Computed values

SiS2 (space group No. 205) | rev-vdW-DF2 | relative total energy (I4/mcm phase taken as zero) 405.8 meV per atom
cubic perovskite ZrBaO3, started as P4/mbm | rigid-ion Morse (force field) | relative total energy (I4/mcm phase taken as zero) 0 meV per atom
Zr2Si (space group No. 139) | HSE (remark: doubtful: it includes the strain energy of another functional's geometry) | relative total energy (I4/mcm phase taken as zero) 123.5 meV per atom
ordered In0.5Al0.5Te (space group No. 62) | DFT-LDA | relative total energy (I4/mcm phase taken as zero) 74.85 meV per atom
CdI2-type SnSe2 | r²SCAN+rVV10 | relative total energy (I4/mcm phase taken as zero) -213.1 meV per atom
CoSi2 (space group No. 191) | revTPSS (remark: doubtful: it includes the strain energy of another functional's geometry) | relative total energy (I4/mcm phase taken as zero) 686.0 meV per atom